HSE06 predicts that the (10-10) surface of RhZn2Al6 (P-62m) (12.3 Å film) has a work function of 4.52 eV.